Simulation summary

the reaction Ru(CH2CHCHCH2)(CO)3* + O* → Ru(CO)3* + CH2CHCHCH2O* on Ru(0001) by rev-vdW-DF2 (remark: the saddle is only one stage's, and another may be higher; a much lower path may exist; DFT didn't follow the whole path) => Ru-C distance in the transition state (breaking bond) 2.41 Å, C-O distance in the transition state (forming bond) 1.96 Å, magnitude of the transition state's imaginary frequency (rigid slab) 480 cm-1, net Bader charge on the adsorbate in the transition state -1.73 e, zero-point correction to the forward barrier -0.06 eV